Computed values

maxwellite-type NaFe(SO4)F
functional: HSE06
calculated minimum vertical gap between the valence and conduction bands: 4.45 eV